First-principles data

r²SCAN+rVV10 run on NH₂ adsorbed on hydroxylated α-Al₂O₃(0001), with 5.1 terminal OH and 5.1 bridging OH per nm², coverage 0.73 per nm², reacted: NH3 (with H from the surface, unbound) (remark: not checked against measurements; other products may be lower) finished: reactive adsorption energy from the gas (negative if exothermic) = -1.56 eV
ωB97M-V//r²SCAN+rVV10 run on SiH3(NMe2) adsorbed on bare diamond(100), with symmetric dimers (2×1), coverage 0.99 per nm², reacted: split into SiH2 (on C), H (on C) and C2H6N (on C), 1 Si-H and 1 Si-N bonds opened (remark: the same calculation in r2SCAN+rVV10 missed its lab check; other products may be lower) finished: reactive adsorption energy from the gas (negative if exothermic) = -5.25 eV
HSE06-D3//r²SCAN+rVV10 run on WCl₅ adsorbed on a bare GaN(101̄0) slab, coverage 1.01 per nm², reacted: split into WCl4 (on Ga and N) and Cl (on Ga), 1 W-Cl bond opened (remark: not checked against measurements; other products may be lower) finished: reactive adsorption energy from the gas (negative if exothermic) = -5.03 eV
RPBE-D3//r²SCAN+rVV10 run on EtSH adsorbed on bare Si(111), with adatoms and rest atoms (2×2), coverage 0.65 per nm², reacted: split into C2H5S (on Si) and H (on Si), 1 S-H bond opened (remark: the same calculation in r2SCAN+rVV10 missed its lab check; other products may be lower) finished: reactive adsorption energy from the gas (negative if exothermic) = -2.15 eV
rev-vdW-DF2//r²SCAN+rVV10 run on Zr(NMe2)4 adsorbed on Si0.5Ge0.5(100)-(2×1), with one Cl on each dimer atom, coverage 0.82 per nm², reacted: split into ZrC6H18N3Cl (with Cl from the surface, unbound) and C2H6N (on Si), 1 Zr-N bond opened (remark: not checked against measurements; one random arrangement of the alloy; other products may be lower) finished: reactive adsorption energy from the gas (negative if exothermic) = -1.57 eV
rev-vdW-DF2//r²SCAN+rVV10 run on Ta(NtBu)(NEt2)3 adsorbed on Ge(100)-(2×1), with one OH and one H on each dimer, and every OH on the same side of the row, coverage 0.39 per nm², reacted: TaC16H40N4 (with H from the surface, on O) (remark: not checked against measurements; other products may be lower) finished: reactive adsorption energy from the gas (negative if exothermic) = -1.63 eV
rev-vdW-DF2//r²SCAN+rVV10 run on CF₂ on α-SiO₂(0001) (quartz) with 9.7 F/nm², coverage 0.70 per nm², reacted: CF3 (with F from the surface, on Si) (remark: not checked against measurements; other products may be lower) finished: reactive adsorption energy from the gas (negative if exothermic) = -0.75 eV
rev-vdW-DF2//r²SCAN+rVV10 run on InMe3 adsorbed on fluorinated wurtzite ZnO(0001), with 5.6 bridging F per nm², coverage 0.92 per nm², reacted: split into InC2H6 (on F) and CH3 (on Zn), 1 In-C bond opened (remark: not checked against measurements; the slab has an unscreened polarization field; other products may be lower) finished: reactive adsorption energy from the gas (negative if exothermic) = -1.90 eV
rev-vdW-DF2//r²SCAN+rVV10 run on acetic acid adsorbed on bare amorphous HfO2, coverage 0.84 per nm², reacted: split into C2H3O2 (on Hf) and H (on O), 1 O-H bond opened (remark: not checked against measurements; one small patch, and a learned potential made the glass; other products may be lower) finished: reactive adsorption energy from the gas (negative if exothermic) = -2.39 eV
rev-vdW-DF2//r²SCAN+rVV10 run on atomic N adsorbed on GaAs(110), with one OH on each top Ga and one H on each top As, coverage 0.74 per nm², reacted: NH (with H from the surface, on As and Ga) (remark: not checked against measurements; the surface is metastable, as it has a lower form; other products may be lower) finished: reactive adsorption energy from the gas (negative if exothermic) = -4.18 eV
r²SCAN+rVV10 run on H2 adsorbed on bare Ni(111), coverage 1.20 per nm², reacted: split into 2 × H (on Ni), 1 H-H bond opened (remark: this method missed its lab check; other products may be lower) finished: reactive adsorption energy from the gas (negative if exothermic) = -1.12 eV
RPBE run on N atom adsorbed on bare IrO₂(110), coverage 0.83 per nm², reacted: NO (with O from the surface, on Ir) (remark: the same calculation in r2SCAN+rVV10 missed its lab check; the thin slab distorts; other products may be lower) finished: reactive adsorption energy from the gas (negative if exothermic) = -4.52 eV
vdW-DF2 run on InMe3 adsorbed on Pt(111), with a quarter layer of O in fcc hollows (2×2), coverage 0.94 per nm², reacted: split into InCH3 (on O and Pt), CH3 (on Pt) and CH3 (on O), 2 In-C bonds opened (remark: not checked against measurements; other products may be lower) finished: reactive adsorption energy from the gas (negative if exothermic) = -3.17 eV
rev-vdW-DF2 run on DEZn adsorbed on clean Ru(101̄0), coverage 1.09 per nm², reacted: split into ZnC2H5 (on Ru) and C2H5 (on Ru), 1 Zn-C bond opened (remark: the same calculation in r2SCAN+rVV10 missed its lab check; other products may be lower) finished: reactive adsorption energy from the gas (negative if exothermic) = -3.07 eV
HSE06-D3//r²SCAN+rVV10 run on Ta(NMe2)5 adsorbed on fluorinated rutile TiO2(110), with 5.2 terminal F and 5.2 bridging F per nm², coverage 0.87 per nm², reacted: TaC10H30N5F (with F from the surface, unbound), 1 N-N bond formed (remark: not checked against measurements; electrons probably enter the slab's conduction band, so it's sensitive to the cell and method; depends on the slab's thickness; the surface is metastable, as it has a lower form; other products may be lower) finished: reactive adsorption energy from the gas (negative if exothermic) = -1.55 eV
rev-vdW-DF2 run on trisilylamine adsorbed on bare Pd(111), coverage 0.95 per nm², reacted: split into Si3NH6 (on Pd) and 3 × H (on Pd), 3 Si-H bonds opened (remark: the same calculation in r2SCAN+rVV10 missed its lab check) finished: reactive adsorption energy from the gas (negative if exothermic) = -5.49 eV